First-principles data

formula, space group, case, method, remark, result
monoclinic O2Zr, -, "N_O center, 4-fold Zr-coordinated O site, mean distance 2.21 Å, total magnetic moment 1 μB for q = 0 and 0 μB for q = -1, metastable configuration for q = 0", hybrid DFT (HSE06), one charge is never the lowest (negative U); such values missed their lab check, "Franck–Condon energy EFC in final charge state 0, from the ground-state geometry of initial charge state -1 1.07 eV; Huang–Rhys factor for lattice relaxation after the charge-state change -1 → 0, evaluated in charge state 0 27; accepting-mode phonon energy ħΩ for charge state 0, along the 0/-1 configuration coordinate 34 meV; Franck–Condon energy EFC in final charge state -1, from the ground-state geometry of initial charge state 0 1.24 eV; Huang–Rhys factor for lattice relaxation after the charge-state change 0 → -1, evaluated in charge state -1 27; accepting-mode phonon energy ħΩ for charge state -1, along the 0/-1 configuration coordinate 41 meV"
amorphous In-Ga-Zn oxide (In:Ga:Zn = 1:1:2), -, "Zn atom (bonded to 4 O; 2.66 Å from the defect) at interstitial H (charge -1; as a hydroxyl; nearest metals Zn at 2.2 Å, In at 2.4 Å, Zn at 2.4 Å, Zn at 2.7 Å and Zn at 3.0 Å)", DFT (r2SCAN), "such values missed their lab check; a learned potential made the glass; it may ionize in a larger cell; metals trap two of the electrons, and in HSE06 such forms are almost never as stable as charge +1", ⁶⁷Zn C_Q 23.2 MHz; ηQ 0.50
ZrSSe (Se-Zr-S from the bottom) on SnS2 bilayer with both layers on AbC sites, -, "sites labeled bottom to top, uppercase for anions and lowercase for cations, strained to the same lattice parameter", rev-vdW-DF2, not checked against measurements, calculated bandgap energy 0.5 eV
α-cristobalite SiO2(101) terminated by 4.9 non-geminal single silanol groups per nm², -, "reaction O-Ga(NMe2)2* + H → O-Ga(NMe2)(NMeCH2)* + H2 (hydrogen abstraction by a radical; following O-H* + Ga(NMe2)3 → O-Ga(NMe2)2* + HNMe2; the grafted Ga is bonded to one O and one OH of the surface), periodic surface cell, 1.63 nm²", HSE06-D3(BJ)//r2SCAN+rVV10, not checked against measurements; includes a rearrangement after desorption, desorption energy E_des (gaseous product) -0.07 eV
cubic O3Sc2, "Ia-3, no. 206", "Be_Sc center, Wyckoff position 24d, coordinated by 6 O at an average distance of 2.12 Å", hybrid DFT (HSE06), -, "nearest-neighbour distance dNN of Be (neighbour: O), charge +3 1.59 Å; off-center distance of the Be dopant, charge state +3 0.86 Å; nearest-neighbour distance dNN of Be (neighbour: O), charge +1 1.64 Å; off-center distance of the Be dopant, charge state +1 0.67 Å; nearest-neighbour distance dNN of Be (neighbour: O), charge -1 1.60 Å; off-center distance of the Be dopant, charge state -1 0.82 Å"
ZnF2(110) plus one ZnF2 unit, -, "reaction Zn(OCH3)* + F* + CH3OH(g) → Zn(OCH3)2* + HF(g) at the added Zn atom (originally bonded to 5 F), 1.65 nm^2 surface supercell", rev-vdW-DF2//r2SCAN+rVV10, not checked against measurements, energy of reaction for ligand uptake 0.11 eV
intermetallic IrAl, "Pm-3m, no. 221", "randomly placed interstitial N atoms, 6.1 for every 100 lattice sites, starting position chosen with an ML potential", DFT (PBEsol), the interstitials may not be on their most stable site; many interstitials left their starting site, "g(EF), electronic density of states per atom at the Fermi level 0.18 states/(eV atom)"
"Ir(111), with a quarter layer of O in fcc hollows (2×2)", -, "O atom (bonded to C and Ti) of intact adsorbed Ti(OMe)4, coverage 0.98 per nm²", r2SCAN ΔSCF on r2SCAN+rVV10 geometries, "its lab check passed, but had no case like this; a bond of the surface opens", "O 1s binding energy (referenced to the Fermi level, calibrated to one measured line) 531.27 eV"
gaseous SiF3(OH), -, name: trifluoro(hydroxy)silane, binary-encounter-Bethe (BEB) theory on G0W0 levels//ωB97X-D3(BJ), this method missed its lab check, peak total electron-impact ionisation cross-section 7.33 Å²
GaN (gallium nitride), -, "V_Ga-Fe_Ga complex, μ_tot(q = 0) = 2 μB, μ_tot(q = -1) = 3 μB", DD-r2SCAN, "the spin is unsure; may be a broken-symmetry spin state; the carrier changes its orbital on the way; such barriers missed their lab check, and real ones can be far lower", Marcus barrier for electron capture in charge state 0 1.05 eV
SnF4(001), -, "reaction Sn* + PEt3(g) → Sn(PEt3)* at a top Sn atom (originally bonded to 6 F), 1.65 nm² cell", HSE06-D3(BJ)//r2SCAN+rVV10, not checked against measurements; a state may be metastable, energy of reaction for ligand uptake -2.61 eV
neutral Tc atom interacting with a neutral Re atom in vacuum, -, "sign convention: + for a positive Re end, state: lowest found", scalar-relativistic r2SCAN, -, net electric dipole at a pair distance of 0.8 Å -0.85 D; net electric dipole at a pair distance of 0.9 Å -1.06 D; net electric dipole at a pair distance of 1 Å -1.14 D; net electric dipole at a pair distance of 1.1 Å -1.25 D; net electric dipole at a pair distance of 1.2 Å -0.80 D; net electric dipole at a pair distance of 1.3 Å -0.68 D